Calculated properties

According to DFT-r2SCAN, BaZnAs (space group No. 71) has a heat of formation of -0.91 eV per atom. At the DFT-r2SCAN level, CeRe2B6 (space group Immm) shows a heat of formation of -0.49 eV per atom. According to DFT-PBE, Cs2NaFeCl6 double perovskite (space group Fm-3m) has a heat of formation of -1.54 eV per atom. At the DFT-r2SCAN level, YNi4Sn (space group No. 216) shows a heat of formation of -0.33 eV per atom. At the DFT-r2SCAN level, YCu3Se3 (space group No. 148) shows a heat of formation of -0.87 eV per atom. According to DFT-r2SCAN, beryllium phosphide (space group No. 137) has a heat of formation of -0.33 eV per atom. At the DFT-r2SCAN level, Mg2Rh4Sn3 (space group No. 166) shows a heat of formation of -0.61 eV per atom. According to DFT-r2SCAN, Ce3Ni2Si2N3 (space group No. 139) has a heat of formation of -1.31 eV per atom. According to r2SCAN+rVV10, ordered SrMnSb0.5As1.5 (space group No. 44) has a heat of formation of -0.93 eV per atom. According to r2SCAN+rVV10, ScBC (space group P63/mmc) has a heat of formation of -0.69 eV per atom. At the DFT-PBEsol level, RbNb2O4 (space group Cmc21) shows a heat of formation of -2.46 eV per atom. According to r2SCAN+rVV10, Rh4Pt2Hg7Pb5 (space group No. 8) has a heat of formation of -0.09 eV per atom. According to r2SCAN+D4, β-YF3-type lutetium fluoride has a heat of formation of -4.37 eV per atom. In experiments on it, the formation enthalpy is -4.353 eV/atom. At the r2SCAN+rVV10 level, CsBaBr3 (space group No. 63) shows a heat of formation of -2.30 eV per atom. At the DFT-PBE level, KNO3 (space group I4cm) shows a heat of formation of -0.98 eV per atom. Experiment gives KNO3 (prismatic, Pnma) a formation enthalpy of -119 kcal/mol. According to DFT-r2SCAN, GdAsSe (space group No. 129) has a heat of formation of -1.62 eV per atom. At the r2SCAN+rVV10 level, RbGaSb2 (space group No. 9) shows a heat of formation of -0.41 eV per atom. At the DFT-r2SCAN level, Sn6SiO8 (space group No. 186) shows a heat of formation of -1.68 eV per atom. At the DFT-r2SCAN level, MnAuF6 (space group No. 139) shows a heat of formation of -1.95 eV per atom. At the DFT-r2SCAN level, ThCN (space group No. 12) (treated as non-magnetic) shows a heat of formation of -1.14 eV per atom. According to r2SCAN+rVV10, Ge9As2Te9 (space group No. 160) has a heat of formation of -0.05 eV per atom. At the DFT-PBEsol level, ZrBeC (space group No. 187) shows a heat of formation of -0.67 eV per atom. According to DFT-r2SCAN, Th2Bi (space group No. 129) has a heat of formation of -0.42 eV per atom. At the DFT-PBE level, BiMn3F12 (space group No. 148) shows a heat of formation of -2.41 eV per atom. At the DFT-r2SCAN level, NaPt4As2 (space group No. 38) shows a heat of formation of -0.37 eV per atom. According to DFT-r2SCAN, EuMg2F6 (space group No. 225) has a heat of formation of -3.85 eV per atom. According to DFT-r2SCAN, Sr2Cu2O5 (space group No. 55) has a heat of formation of -1.76 eV per atom. At the DFT-r2SCAN level, Ca6Ni2Sn (space group No. 71) shows a heat of formation of -0.25 eV per atom. According to DFT-r2SCAN, HfNiGe (space group No. 62) has a heat of formation of -0.77 eV per atom. At the DFT-r2SCAN level, NaHgAs (space group No. 186) shows a heat of formation of -0.34 eV per atom. According to r2SCAN+rVV10, Be2VN3 (space group No. 164) has a heat of formation of -1.02 eV per atom. At the r2SCAN+rVV10 level, CsAuBi (space group No. 74) shows a heat of formation of -0.43 eV per atom.